MnIn2F6 (P-1) by r2SCAN+U -> electron effective mass mn* (density of states) 1.1 mₑ, electron effective density of states (Nc) at 300 K 2.8e+19 per cm³, gap to the next-higher conduction band in the same spin channel 1.45 eV, mh 2.6 mₑ, mdh* 4.8 mₑ, Nv at 300 K 2.7e+20 per cm³
C14H13ClO4 (P-1) by r2SCAN+rVV10 -> electron effective mass mn* (density of states) 10 mₑ, electron effective density of states (Nc) at 300 K 8.4e+20 per cm³, energy distance from the lowest conduction band to the next 0.09 eV, mh 9.7 mₑ, mdh* 6.2 mₑ, Nv at 300 K 3.8e+20 per cm³
Ra2LuAsO6 (Fm-3m) by r²SCAN -> electron effective mass mn* (density of states) 0.35 mₑ, electron effective density of states (Nc) at 300 K 5.2e+18 per cm³, energy distance from the lowest conduction band to the next 2.49 eV, mh 3.2 mₑ, mdh* 14 mₑ, Nv at 300 K 1.3e+21 per cm³
K2FeCl4 (P21) by r2SCAN+U+rVV10 -> electron effective mass mn* (density of states) 30 mₑ, electron effective density of states (Nc) at 300 K 4e+21 per cm³, gap to the next-higher conduction band in the same spin channel 0.30 eV, mh 19 mₑ, mdh* 11 mₑ, Nv at 300 K 8.7e+20 per cm³
Bi2MgTiO6 (P4mm) by r²SCAN -> electron effective mass mn* (density of states) 0.36 mₑ, electron effective density of states (Nc) at 300 K 5.4e+18 per cm³, energy distance from the lowest conduction band to the next 0.96 eV, mh 0.75 mₑ, mdh* 1.8 mₑ, Nv at 300 K 6e+19 per cm³
Rb2Tl2CdBr6 (C2/m) by r2SCAN+rVV10 -> electron effective mass mn* (density of states) 1.9 mₑ, electron effective density of states (Nc) at 300 K 6.7e+19 per cm³, energy distance from the lowest conduction band to the next 0.75 eV, mh 1.0 mₑ, mdh* 1.6 mₑ, Nv at 300 K 5.2e+19 per cm³
Zr9VO20 (P1) by r2SCAN+U -> electron effective mass mn* (density of states) 7.7 mₑ, electron effective density of states (Nc) at 300 K 5.4e+20 per cm³, gap to the next-higher conduction band in the same spin channel 0.63 eV, opposite-spin CB edge relative to the overall CB minimum 0.82 eV, mdh* 13 mₑ, Nv at 300 K 1.2e+21 per cm³
La2Mn3Sb3O14 (C2/m) by r2SCAN+U -> electron effective mass mn* (density of states) 2.2 mₑ, electron effective density of states (Nc) at 300 K 8e+19 per cm³, gap to the next-higher conduction band in the same spin channel 1.57 eV, opposite-spin CB edge relative to the overall CB minimum 0.52 eV, mh 2.6 mₑ, mdh* 1.8 mₑ